Calculations on Ti8Nb2CrSb5 [I422] with DFT-r2SCAN yield an average QTAIM atomic volume of Ti of 12.6 Å^3, an average QTAIM atomic volume of Nb of 17.8 Å^3, an average QTAIM atomic volume of Cr of 18.7 Å^3 and an average QTAIM atomic volume of Sb of 27.6 Å^3.

Calculations on Cs2Hg2I4Br2·H2O [Pc] with r2SCAN+rVV10 yield an average QTAIM atomic volume of Cs of 38.5 Å^3, an average QTAIM atomic volume of Hg of 26.0 Å^3, an average QTAIM atomic volume of O of 21.8 Å^3, an average QTAIM atomic volume of H of 2.9 Å^3, an average QTAIM atomic volume of I of 49.2 Å^3 and an average QTAIM atomic volume of Br of 36.2 Å^3.